ZrSi2GeO8 (#8) | rSCAN (remark: doubtful: it includes the strain energy of another functional's geometry) | heat of formation -2.6 eV/atom